compound; space group; system; theory; remark; result
FeNaAs; P4/nmm; -; LDA; doubtful; density of electronic states g(E) within roughly 0.2 eV on either side of the Fermi level 0.523 states/eV per atom
TiZr2N3; Immm; (001) surface, 18.9 Å film; PBEsol; -; density of electronic states g(E) within roughly 0.2 eV on either side of the Fermi level 0.470 states/eV per atom
Mn2CsP2; I4/mmm; (101) surface, 3.6 Å film; revPBE; doubtful; "density of electronic states g(E) within roughly 0.2 eV on either side of the Fermi level 0.291 states/eV per atom; spin polarization near the Fermi level -37.93 %"
Sn8ZnNi; C222; -; PBEsol; -; density of electronic states g(E) within roughly 0.2 eV on either side of the Fermi level 0.491 states/eV per atom